Simulation summary

r2SCAN+rVV10 predicts that one Co atom on free-standing pristine monolayer 1T-TiS2 (where it lands) (remark: the spin state depends on the k-mesh) has a Hirshfeld magnetic moment of Co of 1.83 μ_B and a net spin moment of 2.02 μ_B.
r2SCAN+rVV10 predicts that single Co atom on suspended graphene with one C vacancy and N substituted at all 3 rim sites (at the site where it adsorbs) (remark: the spin state depends on the k-mesh) has a Hirshfeld magnetic moment of Co of 1.99 μ_B and a net spin moment of 2 μ_B.
r2SCAN+rVV10 predicts that single Co atom on a suspended 1T-PtSe2 monolayer containing a single Pt vacancy (where the adatom comes to rest after approaching the upper face) (remark: the spin state depends on the k-mesh) has a Hirshfeld magnetic moment of Co of 2.07 μ_B and a net spin moment of 3 μ_B.